Computed values

monoclinic zirconia in P2$_{1}$/c, H in an interstitial position (H$_{i}$), charge +1 by GGA-PBEsol → distance from H to Zr (the nearest Zr) 2.36 Å, stretching force constant between H and Zr (the nearest Zr) 2.5 eV/Å², distance from H to O (the 4th nearest O) 2.47 Å, stretching force constant between H and O (the 4th nearest O) -0.6 eV/Å²